gas-phase reaction TeMe(SiMe3) → TeMe + SiMe3 / ωB97M-V//PBE0-D3(BJ) (remark: spin-orbit coupling is treated only roughly) / bond dissociation enthalpy at 298 K 276.4 kJ/mol / Gibbs energy of reaction at 298 K and 1 bar 229 kJ/mol / Gibbs energy of reaction at 500 K and 1 bar 196 kJ/mol / Gibbs energy of reaction at 700 K and 1 bar 163 kJ/mol
gas-phase dissociation TaF4(OtBu) → TaF4 + OtBu / PBE0-D3(BJ)//ωB97X-D3(BJ) (remark: not checked against measurements) / bond dissociation energy at 0 K 4.67 eV